Computed values

We ran DFT-PBE on Gd1 Pt2 Zn1 (space group Fm-3m) and found that its maximum local moment m_max is 6.92 μB, its μ_0M is 0.00 T, its Fermi-level spin polarization magnitude is 0.0 % and its energetic preference for ferromagnetism over the lowest-lying alternative ordering is -4 meV per magnetic atom. When Ag2 F6 Mn1 (space group P-3m1) is calculated with DFT-PBE, the maximum local moment m_max is 2.40 μB, the μ_0M is 0.00 T and the energetic preference for ferromagnetism over the lowest-lying alternative ordering is -1 meV per magnetic atom. We ran DFT-PBE on Cr1 Cs1 Fe1 O4 (space group I-4) and found that its maximum local moment m_max is 3.10 μB, its μ_0M is 0.25 T, its Fermi-level spin polarization magnitude is 100 % and its energetic preference for ferromagnetism over the lowest-lying alternative ordering is 62 meV per magnetic atom. When Co1 Cs2 O3 (space group C2/m) is calculated with r²SCAN+rVV10, the maximum local moment m_max is 2.71 μB, the μ_0M is 0.00 T and the energetic preference for ferromagnetism over the lowest-lying alternative ordering is -121 meV per magnetic atom. We ran DFT (r2SCAN) on Au2 Gd1 Pt2 (space group Cmmm) and found that its maximum local moment m_max is 7.00 μB, its μ_0M is 0.00 T, its Fermi-level spin polarization magnitude is 0.0 % and its energetic preference for ferromagnetism over the lowest-lying alternative ordering is -2 meV per magnetic atom. We ran DFT (r2SCAN) on Ga1 Mn1 P2 (space group I-42d) and found that its maximum local moment m_max is 3.71 μB, its μ_0M is 0.57 T, its Fermi-level spin polarization magnitude is 100 % and its energetic preference for ferromagnetism over the lowest-lying alternative ordering is 38 meV per magnetic atom. When Gd1 Ni1 Si1 (space group Pnma) is calculated with DFT (r2SCAN), the maximum local moment m_max is 7.06 μB, the μ_0M is 0.00 T, the Fermi-level spin polarization magnitude is 0.0 % and the energetic preference for ferromagnetism over the lowest-lying alternative ordering is -4 meV per magnetic atom. When As2 Co1 Fe3 (space group P-4m2) is calculated with DFT (r2SCAN), the maximum local moment m_max is 3.05 μB, the μ_0M is 0.00 T, the Fermi-level spin polarization magnitude is 0.0 % and the energetic preference for ferromagnetism over the lowest-lying alternative ordering is -11 meV per magnetic atom.